First-principles data

Formula, Space group, Method, Remark, Alloy formation enthalpy from the Fm-3m parent compounds HgAl2 and CuAl2 [meV atom⁻¹]
CuHgAl4, P4/mmm, r2SCAN+SOC, doubtful: the cell and its end members may not have kept one structure, -13.20